When the P$_{\mathrm{C}}$–P$_{\mathrm{C}}$ pair in cubic carbon (C) in Fd$\bar{3}$m is calculated with DFT-HSE06, the total magnetic moment in charge state +1 is 1 μB.
When the La$_{\mathrm{Zr}}$–La$_{\mathrm{Zr}}$ pair in zircon (ZrSiO$_4$) is calculated with DFT-HSE06 (remark: the host may rearrange around La_Zr–La_Zr(+2)), the total magnetic moment in charge state +2 is 2 μB.
We ran DFT-HSE06 on C on N's site next to a vacancy of N in h-BN in P63/mmc and found that its total magnetic moment in charge state -2 is 0 μB.
We ran DFT-HSE06 on the Zr$_{\mathrm{Ga}}$–V$_{\mathrm{O}}$ pair in β-gallium oxide (remark: Zr_Ga–v_O(+3) is lower with its parts further apart) and found that its total magnetic moment in charge state +3 is 0 μB.